crystal & symmetry & system & theory & remark & work function φ [eV] \\
\hline
monoclinic Sn$_{2}$SiGe$_{2}$ & C2/m & (110) surface plane, d$_{slab}$ = 9.7 Å & r2SCAN meta-GGA & - & 4.37 \\
tetragonal MgZn$_{2}$Al$_{2}$ & I4/mmm & (100) surface plane, d$_{slab}$ = 5.8 Å & r2SCAN meta-GGA & - & 4.16 \\
Pt$_{2}$ZnGe$_{2}$ & - & (11-20) film, about 9 Å thick, orientation given in the ordered crystal's axes, with silver in place of the outermost platinum & HSE06 hybrid DFT & - & 4.31 \\
hexagonal Sc$_{3}$PtGa$_{5}$ & P$\bar{6}$2m & (10$\bar{1}$0) surface plane, d$_{slab}$ = 17.2 Å & HSEsol & - & 3.90 \\
L10 VPt & - & (101) surface plane, d$_{slab}$ = 19.8 Å & TM & - & 5.09 \\
Y2Pt6P & R-3m & (0001) surface, 11.3 Å film & HSE06 hybrid DFT & doubtful & 4.67 \\
tetragonal EuGa$_{2}$Al$_{2}$ & I4/mmm & (100) surface plane, d$_{slab}$ = 4.2 Å & HSE06 hybrid DFT & - & 4.00 \\
monoclinic Sc$_{5}$SeS$_{5}$ & C2/m & (100) surface plane, d$_{slab}$ = 5.5 Å & DFT-LDA & - & 3.77 \\
monoclinic Sr$_{2}$PtZn & P2$_{1}$/m & (010) surface plane, d$_{slab}$ = 4.4 Å & r²SCAN+SOC & - & 2.64 \\
orthorhombic Ru$_{2}$AgCu$_{3}$ & Amm2 & (110) surface plane, d$_{slab}$ = 4.4 Å & r2SCAN meta-GGA & - & 4.78 \\
monoclinic ZrTaSnSe$_{6}$ & Cm & sheet, thickness 1 layer & TM & doubtful & 5.26 \\
tetragonal Ti$_{4}$N$_{3}$ & I4/mmm & (100) surface plane, d$_{slab}$ = 10.4 Å & HSE06 hybrid DFT & - & 2.88 \\
tetragonal Ti$_{4}$VN$_{4}$ & I4/m & (001) surface plane, d$_{slab}$ = 8.4 Å & r²SCAN+D3(BJ) & - & 3.08 \\
BaFeSi$_{3}$ & - & (100) film, about 8 Å thick, orientation given in the ordered crystal's axes, with copper in place of the outermost iron & HSE06 hybrid DFT & - & 3.27 \\
TiPdGe & P-6m2 & (11-20) surface, 4.3 Å film & DFT-LDA & - & 4.86 \\
tetragonal WMo$_{2}$Cr & P4/mmm & (110) surface plane, d$_{slab}$ = 6.5 Å & DFT (PBEsol) & - & 4.81 \\
tetragonal PdGaAl & I4mm & (100) surface plane, d$_{slab}$ = 5.0 Å & HISS & - & 4.69 \\
cubic Sc$_{2}$RhZn & Fm$\bar{3}$m & (110) surface plane, d$_{slab}$ = 4.6 Å & WC & - & 3.37 \\
rhombohedral Hf$_{2}$Te$_{3}$ & R$\bar{3}$ & (11$\bar{2}$0) surface plane, d$_{slab}$ = 10.3 Å & DFT (PBEsol) & - & 4.58 \\
InPbClI$_{2}$ & - & Te-on-I substitution (Te$_{\mathrm{I}}$) in a sheet, 25% Te doping & sX-LDA & doubtful & 5.11 \\
V3Ru2Fe2 & - & (0001) film, about 12 Å thick (on the ordered crystal's own axes), with Ni for the outermost Fe & r2SCAN meta-GGA & doubtful: the cells may be in different spin or electronic states, so their differences needn't come from the stated change & 4.36 \\
cubic MgZrRuRh & F$\bar{4}$3m & (110) surface plane, d$_{slab}$ = 8.9 Å & HSE06 hybrid DFT & - & 4.14 \\
Ti2Co3Ge & P63/mmc & (10-10) surface, 12.5 Å film & DFT-LDA & - & 4.15 \\
rhombohedral Y$_{2}$SiSe & R$\bar{3}$m & (10$\bar{1}$0) surface plane, d$_{slab}$ = 4.7 Å & HSE06 hybrid DFT & - & 3.47 \\